First-principles data

GGA-PBE predicts that BiInGa₂O₆ (space group #146) has a calculated bandgap energy of 1.88 eV.
As measured, Ga2O3 (C2/m) has a band gap of 4.8 eV. HSE06@PBE gives beta-Ga2O3 (space group C2/m) a calculated bandgap energy of 3.66 eV.
GGA-PBE gives BaHfSb₂ (space group #139) a calculated bandgap energy of 0.00 eV.
HSE06@PBE gives AlBN₂ (space group #8) (biaxially strained by +0.8% in the (100) plane) a calculated bandgap energy of 4.15 eV.
In experiments on GaAs (cubic, F-43m), the band gap is 1.35 eV. GW (G0W0 from PBE) predicts that wurtzite gallium arsenide has a calculated bandgap energy of 0.92 eV.
GGA-PBEsol gives SnGe2O6 (space group C222) a calculated bandgap energy of 2.55 eV.
DFT-LDA gives CuGaCl₄ (space group #12) a calculated bandgap energy of 0.63 eV.
GGA-PBEsol predicts that HfZrGe₂O₈ (space group #89) has a calculated bandgap energy of 3.67 eV.
DFT-LDA predicts that AlB₇N₈ (space group #42) (2 GPa) has a calculated bandgap energy of 3.41 eV.
GW (G0W0 from PBE) predicts that Sn₃SiO₈ (space group #71) has a calculated bandgap energy of 3.25 eV.
HSE06@PBE gives CsRbFCl (space group #99) (+1.5% [110] uniaxial strain, lateral dimensions fixed) a calculated bandgap energy of 6.17 eV.
DFT-LDA gives BaSrO₂ (space group #166) a calculated bandgap energy of 2.29 eV.
As measured, unstrained AlAs (F-43m) has a band gap of 2.16 eV (298 K). r²SCAN predicts that B3 aluminum arsenide (shear strain of +2.25% between the [110] and [001] directions) has a calculated bandgap energy of 1.69 eV.
GGA-PBE gives BaSrZrPbO₆ (space group #47) (same cell size and shape as BaSrZrTiO₆) a calculated bandgap energy of 2.85 eV.
r²SCAN gives Si₂GeSn (space group #115) (-3% [001] uniaxial strain, lateral dimensions fixed) a calculated bandgap energy of 0.35 eV.
GGA-PBE gives SnGe₂SiO₈ (space group #35) (biaxially strained by -2% in the (001) plane) a calculated bandgap energy of 1.62 eV.